Simulation summary

- Cs₂O₈V₃ (space group #100): r²SCAN+U (remark: the magnetic order is undecided) largest atomic magnetic moment 0.66 μ_B, magnetization 0.05 T, energy change from FM to the most stable non-FM ordering 0.0 meV per magnetic atom
- B₂CNi₂Tm (space group #139): DFT-PBE volume per atom 10.7 Å3/atom
- FeO₄TiZn (space group #74): r²SCAN+U magnetic moment per atom 0.00 μ_B/atom
- NbRb₂Se₆Ta (space group #8): r²SCAN+rVV10 magnetic moment per atom 0.00 μ_B/atom
- Cu₂Ni₃O₈ (space group #166): r²SCAN+U E_form -0.72 eV/atom
- AcNiO3 (space group Pm-3m): PBEsol+Gutzwiller ratio of the Gutzwiller effective mass to the band mass 1.22, Sommerfeld coefficient γ per formula unit in the Gutzwiller approximation 3.9 mJ/(mol K²), r.m.s. on-site magnetic moment per Cartesian component at the largest-moment site (Gutzwiller method) 1.21 μ_B
- CsCl-type ITl (space group #221): r²SCAN+rVV10 (remark: without LO-TO splitting) maximum zone-center phonon frequency (no LO-TO splitting) 35 cm⁻¹; vs expt.: zone-centre TO phonon = 52 cm⁻¹ (CsCl type)
- K2CoTe2 (space group Ibam), double counting: following, kelvin: 600: PBEsol+DMFT at 600 K, paramagnetic calculated energy gap of the paramagnetic state from dynamical mean-field theory 2.0 eV, largest dynamically screened local magnetic moment along a single axis in the paramagnetic phase (DMFT) 2.8 μ_B, largest instantaneous local magnetic moment along one axis from DMFT 2.86 μ_B
- Cl₂CoO₈ (space group #148): r²SCAN+rVV10 mass density 3.11 g/cm³, decomposition energy ΔEd (compound minus competing phases) 193 meV atom⁻¹, cohesion energy 2.96 eV/atom; vs expt.: Cl2CoO8 (R-3m): density = 2.95 g/cm³
- Cs2CaCl4 (space group Cmcm): r²SCAN+rVV10 volume per atom 34.4 Å3/atom
- F₆LuMn (space group #15): r²SCAN+U mass density 3.50 g/cm³, decomposition energy ΔEd (compound minus competing phases) 87 meV atom⁻¹
- CaMnF5 (space group C2/c): DFT-PBE mass density 2.84 g/cm³, decomposition energy ΔEd (compound minus competing phases) 54 meV atom⁻¹, cohesion energy 4.69 eV/atom
- Fe₃SiZr₂ (space group #194): DFT-r2SCAN volume per atom 14.6 Å3/atom
- Cd₂P₂Yb (space group #164): DFT-r2SCAN magnetic moment per atom 0.00 μ_B/atom
- Rb4RhO4 (space group I4/m): DFT-r2SCAN E_form -1.27 eV/atom
- B₆GdTi₂ (space group #51): DFT-PBE E_form -0.80 eV/atom
- Be₂PRbS (space group #156): DFT-r2SCAN E_form -0.77 eV/atom
- Br₂Cl₂MnNa₂ (space group #65): DFT-r2SCAN E_form -1.73 eV/atom
- CsKSe (space group #216): r²SCAN+rVV10 mass density 3.19 g/cm³, decomposition energy ΔEd (compound minus competing phases) 88 meV atom⁻¹, cohesion energy 2.72 eV/atom
- BOF (space group Pca21): an optimally tuned hybrid calculated E_gap 13.82 eV
- AcLuO₆W (space group #188): DFT-r2SCAN E_form -3.22 eV/atom
- AuPdZn₂ (space group #139): DFT-PBE mass density 11.81 g/cm³, decomposition energy ΔEd (compound minus competing phases) 11 meV atom⁻¹, cohesion energy 2.62 eV/atom, N(EF) 0.34 per eV per atom
- MgMn₂Zn (space group #216): DFT-r2SCAN magnetic moment per atom 0.02 μ_B/atom
- F₆LiTa (space group #148): r²SCAN+rVV10 E_form -3.51 eV/atom